B4 Cr1 Fe1 (P-6m2, #187), Mn_Fe, site fraction 1/4 by SevenNet-0 (machine-learned potential) → substitution energy -0.52 eV